Computed values

Q: What does r²SCAN+D4 give for Hf$_{2}$TiTe$_{2}$ (space group I4/mmm) (remark: the magnetic order is undecided)?
A: The magnetic moment is 0.00 μB per atom.

Task: estimate the DD-RSH-CAM with spin-orbit coupling result for Rb$_{2}$MgZn$_{2}$Si$_{2}$H$_{12}$ (space group R$\bar{3}$m).
Answer: calculated excess of the least direct gap over the band gap by DD-RSH-CAM 0.00 eV

Q: What does r²SCAN give for Zr4Ta9C11 (space group P-1)?
A: The magnetic moment is 0.00 μB per atom.

Task: estimate the r²SCAN result for NiZn$_{15}$Si$_{16}$P$_{32}$ (space group P2).
Answer: density 3.42 g/cm³, energy above competing phases 13 meV/atom and cohesive energy 3.67 eV/atom

Q: What does r²SCAN give for Cu3Au-type Pd$_{3}$Pb?
A: The density is 12.96 g/cm³, the energy above competing phases is -64 meV/atom, the cohesive energy is 4.10 eV/atom and the states at Fermi level is 0.17 per eV per atom.
Experiment gives it a density of 13.32 g/cm³ (synthetic).

Q: What does r²SCAN give for Ru$_{2}$AlSi$_{2}$ (space group P$\bar{3}$m1)?
A: The formation energy is -0.43 eV per atom.

Q: What does HSE06 give for SrHPO4 (space group P1)?
A: The volume is 12.4 Å³ per atom.

Task: estimate the r²SCAN result for the (110) La$_{2}$InGe$_{2}$ surface (space group P4/mbm).
Answer: work function 3.21 eV

Task: estimate the r²SCAN result for Pr$_{3}$Os$_{4}$Ge$_{13}$ (space group Pm$\bar{3}$n).
Answer: density 9.22 g/cm³, energy above competing phases 81 meV/atom and states at Fermi level 0.43 per eV per atom

Task: estimate the r²SCAN result for the (001) Fe$_{9}$Co$_{2}$Cu surface (space group P4/mmm).
Answer: surface energy 1.95 J/m²

Task: estimate the r²SCAN+rVV10 result for Y2O2(O2) (space group C2/m).
Answer: density 5.26 g/cm³, energy above competing phases -16 meV/atom and cohesive energy 6.64 eV/atom

Task: estimate the r²SCAN result for Bi$_{2}$Sb$_{3}$As$_{3}$O$_{12}$ (space group P$\bar{1}$).
Answer: magnetic moment 0.00 μB per atom

Q: What does r²SCAN give for ZnSi$_{3}$C$_{2}$N$_{2}$ (space group P$\bar{4}$m2)?
A: The formation energy is -0.57 eV per atom.

Q: What does HSE06 give for Cs$_{5}$SbTe$_{4}$O$_{4}$F$_{26}$ (space group P1)?
A: The calculated band gap is 5.07 eV.

Q: What does r²SCAN give for Cu$_{6}$Al$_{19}$Se$_{32}$ (space group P$\bar{4}$)?
A: The volume is 23.5 Å³ per atom.

Q: What does r²SCAN0 give for magnesium carbodiimide (MgCN$_{2}$) (space group R$\bar{3}$m)?
A: The calculated least direct gap is 6.94 eV, the density is 2.49 g/cm³ and the energy above competing phases is -314 meV/atom.